DFT results

When ordered SbAl0.5Ga0.5N2 (space group Pm, monoclinic) is calculated with SevenNet-l3i5 (machine-learned potential), the wavenumber of the lowest-lying optical phonon at the Brillouin zone centre (negative if imaginary) is 36.43 cm⁻¹.
When L12 Ni3Ge (at 4 GPa) is calculated with PBEsol, the wavenumber of the lowest-lying optical phonon at the Brillouin zone centre (negative if imaginary) is 179.6 cm⁻¹.
When ordered InP0.2As0.8 (space group I-4, tetragonal) (+2% biaxial strain in (001), no Poisson relaxation) is calculated with SevenNet-0 (machine-learned potential), the wavenumber of the lowest-lying optical phonon at the Brillouin zone centre (negative if imaginary) is 57.70 cm⁻¹.
When ordered GaTe0.5Se0.5 (space group P-6m2, hexagonal) is calculated with rVV10, the wavenumber of the lowest-lying optical phonon at the Brillouin zone centre (negative if imaginary) is 19.84 cm⁻¹.
When cubic silver(I) oxide (space group Pn-3m, cubic) (+3.6% [001]/[110] shear strain) is calculated with r2SCAN, the wavenumber of the lowest-lying optical phonon at the Brillouin zone centre (negative if imaginary) is 44.27 cm⁻¹.
When GdLaPt4 (space group F-43m, cubic) is calculated with PET-OMat-S (machine-learned potential), the wavenumber of the lowest-lying optical phonon at the Brillouin zone centre (negative if imaginary) is 42.28 cm⁻¹.
When Al2NP (space group P-4m2, tetragonal) is calculated with PBEsol, the wavenumber of the lowest-lying optical phonon at the Brillouin zone centre (negative if imaginary) is 203.6 cm⁻¹.
We ran PET-OMat-S (machine-learned potential) on La2FeAlO6 (space group P4/mmm) and found that its wavenumber of the lowest-lying optical phonon at the Brillouin zone centre (negative if imaginary) is 73.92 cm⁻¹.
We ran PBEsol on ordered Cd0.2Zn0.8S0.6Se0.4 (space group R3m, rhombohedral) and found that its wavenumber of the lowest-lying optical phonon at the Brillouin zone centre (negative if imaginary) is 33.52 cm⁻¹.
We ran rigid-ion Morse (force field) on SnSiO4 (space group Pnc2) (remark: doubtful: it relaxed to a cell whose proportions differ from the given one's by over 8%) and found that its wavenumber of the lowest-lying optical phonon at the Brillouin zone centre (negative if imaginary) is 170.9 cm⁻¹.
When t-zirconium dioxide is calculated with rigid-ion Morse (force field) (remark: doubtful), the wavenumber of the lowest-lying optical phonon at the Brillouin zone centre (negative if imaginary) is 436.3 cm⁻¹.
We ran PBEsol on wurtzite zinc(II) oxide and found that its wavenumber of the lowest-lying optical phonon at the Brillouin zone centre (negative if imaginary) is 87.45 cm⁻¹.
We ran LDA on Pb3Si (space group R3m) and found that its wavenumber of the lowest-lying optical phonon at the Brillouin zone centre (negative if imaginary) is 25.91 cm⁻¹.
We ran MACE-MPA-0 (machine-learned potential) on Na2LiSbO4 (space group P-6m2) (+0.5% biaxial strain in the (0001) plane) and found that its wavenumber of the lowest-lying optical phonon at the Brillouin zone centre (negative if imaginary) is 95.45 cm⁻¹.
We ran PBE on GeGaSbS4 (space group I-4m2, tetragonal) and found that its wavenumber of the lowest-lying optical phonon at the Brillouin zone centre (negative if imaginary) is -128.4 cm⁻¹.
When Ni5Zn4Si (space group P4/mmm, tetragonal) is calculated with PET-OMat-S (machine-learned potential), the wavenumber of the lowest-lying optical phonon at the Brillouin zone centre (negative if imaginary) is 67.85 cm⁻¹.